Computed values

SevenNet-0 (machine-learned potential) run on CrRu2MoN4 (P-3m1) (remark: without LO-TO splitting) finished: top optical phonon = 584 cm⁻¹
PET-OMat-S (machine-learned potential) run on TiCo2Zn3 (Cmmm) (remark: without LO-TO splitting) finished: top optical phonon = 305 cm⁻¹
PET-OMat-S (machine-learned potential) run on NiCu6 (R-3m) (remark: without LO-TO splitting) finished: top optical phonon = 239 cm⁻¹
EAM (force field) run on PdNiAu6 (I4/mmm) (remark: without LO-TO splitting) finished: top optical phonon = 168 cm⁻¹
GGA-PBEsol run on AlB2N3 (Cmc2_1) (remark: without LO-TO splitting) finished: top optical phonon = 996 cm⁻¹
SevenNet-l3i5 (machine-learned potential) run on L12 TiPd3 (remark: without LO-TO splitting) finished: top optical phonon = 213 cm⁻¹
GGA-PBEsol run on Rh2CuAl4 (I4/mmm) (remark: without LO-TO splitting) finished: top optical phonon = 369 cm⁻¹
GGA-PBEsol run on La2ScAlO6 (C2/m) (remark: without LO-TO splitting) finished: top optical phonon = 717 cm⁻¹
PET-OMat-S (machine-learned potential) run on Zr2PbP (P6_3/mmc) (remark: without LO-TO splitting) finished: top optical phonon = 381 cm⁻¹
LDA run on PdHgIn4 (P4/mmm) (remark: without LO-TO splitting) finished: top optical phonon = 175 cm⁻¹
PET-OMat-S (machine-learned potential) run on V5Co (Cmmm) (remark: without LO-TO splitting) finished: top optical phonon = 306 cm⁻¹
GGA-PBEsol run on Zr3MoCo2Cu2 (P4mm) (remark: without LO-TO splitting) finished: top optical phonon = 244 cm⁻¹
GGA-PBEsol run on Ti2FeIr2PdZn2 (P-4m2) (remark: without LO-TO splitting) finished: top optical phonon = 316 cm⁻¹
r²SCAN run on molybdenum(VI) oxide (MoO3) (P6/mmm) (remark: without LO-TO splitting) finished: top optical phonon = 805 cm⁻¹ [expt.: MoO3 (Pnma): highest zone-centre phonon 996 cm⁻¹ (298 K, b_u Mo-O stretch, infrared)]
PET-OMat-S (machine-learned potential) run on Cs2TiClBr5 (I4mm) (remark: without LO-TO splitting) finished: top optical phonon = 305 cm⁻¹
GGA-PBEsol run on TaPt (Pm-3m) (remark: without LO-TO splitting) finished: top optical phonon = 39 cm⁻¹
PET-OMat-S (machine-learned potential) run on SrCdGe2As4 (P1) (remark: without LO-TO splitting) finished: top optical phonon = 270 cm⁻¹
HSE run on LaRhSiP (P4/nmm) (remark: without LO-TO splitting) finished: top optical phonon = 506 cm⁻¹
PET-MAD-S 1.6 (machine-learned potential) run on Ga4SnSe8 (R3m) (remark: without LO-TO splitting) finished: top optical phonon = 256 cm⁻¹
GGA-PBEsol run on Hf3ZrBi2P2 (P3m1) (remark: without LO-TO splitting) finished: top optical phonon = 389 cm⁻¹
MACE-MPA-0 (machine-learned potential) run on Mg2Zn2TeS3 (Cm) (remark: without LO-TO splitting) finished: top optical phonon = 306 cm⁻¹
r²SCAN run on vacancy-ordered double perovskite rubidium hexachloroplatinate(IV), under biaxial strain of +1% in the (001) plane (remark: without LO-TO splitting) finished: top optical phonon = 337 cm⁻¹
PET-OMat-S (machine-learned potential) run on TaCu4Al5 (P4/mmm) (remark: doubtful: it relaxed to a cell whose proportions differ from the given one's by over 8%; without LO-TO splitting) finished: top optical phonon = 289 cm⁻¹
r²SCAN+D3(BJ) run on C4H12F4O2S2Sn2 (P-1), at 6 GPa (remark: without LO-TO splitting) finished: top optical phonon = 3247 cm⁻¹